Calculated properties

Formula; Symmetry; Theory; Lattice thermal conductivity along a at 300 K by the Boltzmann equation in r2SCAN [W/(m K)]; Lattice thermal conductivity along b at 300 K by the Boltzmann equation in r2SCAN [W/(m K)]; Lattice thermal conductivity along c at 300 K by the Boltzmann equation in r2SCAN [W/(m K)]; Free path beyond which half of the heat is carried at 300 K by the Boltzmann equation in r2SCAN [nm]; Mean lattice thermal conductivity with one isotope of each element at 300 K by the Boltzmann equation in r2SCAN [W/(m K)]; Share of the heat-carrying phonons' scattering that is by four-phonon collisions at 300 K by the Boltzmann equation in r2SCAN [%]
InSiS3; P-31m; r2SCAN+rVV10; 6.84; 6.84; 2.07; 89.6; 5.27; 6.8